Task: estimate the DFT (LDA) result for an isolated sheet of MoHfW2S4Se4 (remark: doubtful).
Answer: vacuum work function 5.85 eV

Task: estimate the PET-OMat-S (machine-learned potential) result for Cu2AuAgLa4Se8 (space group P2, no. 3) (uniaxially strained by -3% along [010]).
Answer: average volume per atom 24.7 A^3/atom